## EuGePd (No. 14)
DFT-r2SCAN results
avg. Bader vol. (Eu): 20.4 Å^3
avg. Bader vol. (Pd): 23.2 Å^3
avg. Bader vol. (Ge): 22.2 Å^3

## C4H14Br2N2 (No. 14)
r2SCAN+rVV10 results
shortest H–N bond length: 1.03 Å
shortest C–H bond length: 1.09 Å
shortest H–Br bond length: 2.33 Å

## MoNb2O8 (No. 1)
DFT-r2SCAN results
hole effective mass along b: 1.1 m_e
hole effective mass along the a axis: 2.9 m_e
effective hole mass along the ab-plane normal: 28 m_e

## Al5Ru4Zn (No. 123)
DFT-r2SCAN results
colour parameter L*: 72
CIELAB red-green coordinate a*: 0.00
b* value: 4
CIE 1976 a,b chroma: 4

## C3Cr2Ge3Ti4 (No. 15)
DFT-r2SCAN results
g(E_F): 0.69 per eV per atom

## BaFe2Se3 (No. 26)
r2SCAN+rVV10 results
average net Bader charge per Ba atom: 1.52 e
average net Bader charge per Fe atom: 0.75 e
average net Bader charge per Se atom: -1.01 e

## In2NZr4 (No. 141)
DFT-r2SCAN results
imaginary dielectric function ε_2 (interband only) at 0.5 eV: 47
imaginary dielectric function ε_2 (interband only) at 0.75 eV: 40
imaginary dielectric function ε_2 (interband only) at 1 eV: 31
imaginary dielectric function ε_2 (interband only) at 1.25 eV: 30
imaginary dielectric function ε_2 (interband only) at 1.5 eV: 24
imaginary dielectric function ε_2 (interband only) at 2 eV: 24

## Rb2Ce2HfS6 (C2/m)
r2SCAN+rVV10 results
site-projected magnetic moment of Ce: 0.99 Bohr magnetons

## C5Hf8N3 (No. 166)
DFT-r2SCAN results
ρλ product along the least favorable axis: 13.3 ×10⁻¹⁶ Ω m²

## Br8Co2Rb3 (No. 166)
r2SCAN+U+rVV10 results
g(E_F): 0.58 per eV per atom

## K2SrTa2O7 (I4/mmm)
DFT-r2SCAN results
slope of E_g versus pressure: 6.4 meV/GPa
calculated band gap volume deformation potential: -0.66 eV
calculated volume deformation potential of the minimum direct band gap: 0.63 eV
bulk modulus: 103 GPa

## Al5Ga12Zn2 (No. 12)
DFT-r2SCAN results
average volume per atom: 17.6 Å3/atom

## CsRbSSeSiTe (No. 12)
r2SCAN+rVV10 results
Cs 5p orbital occupancy per atom: 6.0
occupied Cs 5p band centre relative to the VBM: -8.16 eV
Rb 4p orbital occupancy per atom: 6.0
occupied Rb 4p band centre relative to the VBM: -10.74 eV
Si 3p orbital occupancy per atom: 2.3
Te 5s orbital occupancy per atom: 1.8

## Ge3LaMn (No. 65)
DFT-r2SCAN results
average net Bader charge per La atom: 1.49 e
average net Bader charge per Mn atom: 0.33 e
average net Bader charge per Ge atom: -0.61 e

## BaCu3Ga2 (No. 12)
DFT-r2SCAN results
zz component of the Ba electric-field-gradient tensor in its principal axis system: -11.5 ×10²¹ V/m²
EFG asymmetry (Ba): 0.16
size of the Ba NMR quadrupolar coupling C_Q: 65.6 MHz
highest Ba NQR frequency: 32.9 MHz

## BiO6Ra2Ta (No. 148)
DFT-r2SCAN results
average volume per atom: 16.3 Å3/atom

## CaNaO12ScSi4Zn (No. 5)
DFT-r2SCAN results
O 2p orbital occupancy per atom: 5.2
occupied O 2p band centre relative to the VBM: -2.76 eV

## D019 Fe3Ge (P63/mmc)
DFT-r2SCAN results
ρλ product along the least favorable axis: 13.2 ×10⁻¹⁶ Ω m²
spin polarization of the current: 68 %

## C12H25NO13 (P1)
r2SCAN+rVV10 shifted to the HSE06 gap results
threshold energy for direct absorption of 1 per micrometer: 6.37 eV
calculated onset–gap separation (E_onset − E_gap): 0.05 eV
threshold energy for direct absorption of 10 per micrometer: 7.24 eV
direct absorption coefficient at 589 nm: 0.00 per μm
photovoltaic efficiency limit of a 0.5 μm film from direct optical transitions: 0.0 %

## LaRhGa2 (Cmcm)
DFT-r2SCAN results
partial DOS of La 5d states at E_F per eV and La atom: 0.68
partial DOS of La 4f states at E_F per eV and La atom: 0.071
partial DOS of Rh 4d states at E_F per eV and Rh atom: 0.34
partial DOS of Ga 4s states at E_F per eV and Ga atom: 0.062
partial DOS of Ga 4p states at E_F per eV and Ga atom: 0.35

## La2MgZr (No. 123)
DFT-r2SCAN results
average net Bader charge per La atom: 0.37 e
average net Bader charge per Mg atom: -0.23 e
average net Bader charge per Zr atom: -0.50 e

## RhGa2 (Cmcm)
DFT-r2SCAN results
interband ε_2 averaged over 800–2500 nm: 23

## Zr6CN2 (P-31m)
DFT-r2SCAN results
unscreened Drude ħω_p: 3.08 eV
lowest plasmon excitation energy: 16.17 eV
solar-weighted absorptance of an optically thick sample: 51 %
daylight transmission at 10 nm thickness: 32 %
hyperbolic window width: 0.00 eV
interband ε_2 averaged over 800–2500 nm: 23

## Al5Mn2Nb (No. 139)
DFT-r2SCAN results
real part of the dielectric function at 633 nm: 3.1
absorptive part ε_2 of the complex permittivity for 633 nm light: 23

## PdPtTe3 (No. 148)
r2SCAN+rVV10 results
reflection dip wavelength λ_dip: 600 nm
reflectivity at the bottom of the spectral dip: 53 %

## AtOU (No. 129)
r2SCAN+rVV10 results
valence band edge splitting ΔE_v between spin channels: 2.68 eV
width of the fully spin-polarized energy window above the CBM: 0.31 eV

## Cs2PaPuS4 (No. 10)
r2SCAN+rVV10 results
average net Bader charge per Cs atom: 0.76 e
average net Bader charge per Pa atom: 2.13 e
average net Bader charge per Pu atom: 1.65 e
average net Bader charge per S atom: -1.32 e

## InTaSe2 (P-6m2)
DFT-r2SCAN results
average volume per atom: 23.1 Å3/atom

## BBe2BrO3 (No. 167)
DFT-r2SCAN results
size of the B NMR quadrupolar coupling C_Q: 2.54 MHz
highest B NQR frequency: 1.27 MHz
zz component of the O electric-field-gradient tensor in its principal axis system: 6.28 ×10²¹ V/m²
EFG asymmetry (O): 0.76
size of the O NMR quadrupolar coupling C_Q: 3.89 MHz
highest O NQR frequency: 1.07 MHz

## Na2PuSbSe4 (No. 10)
r2SCAN+rVV10 results
electron effective mass: 8.80 m_e

## CrRuV2 (No. 225)
DFT-r2SCAN results
partial DOS of V 3d states at E_F per eV and V atom: 0.68
partial DOS of Cr 3d states at E_F per eV and Cr atom: 0.29
partial DOS of Ru 4d states at E_F per eV and Ru atom: 0.23

## CrIn2O8W (No. 65)
r2SCAN+U results
average net Bader charge per In atom: 2.04 e
average net Bader charge per Cr atom: 2.10 e
average net Bader charge per W atom: 3.26 e
average net Bader charge per O atom: -1.18 e